Calculated properties

| Compound | Space group | Theory | Result |
|---|---|---|---|
| SnTi2As | P-6m2 | DFT (PBEsol) | ρ 6.61 g/cc; total density of states (TDOS) at EF 0.71 per eV per atom |
| Cs4OCl2 | I4/mmm | r2SCAN+rVV10 | V/N 39.3 Å^3/atom |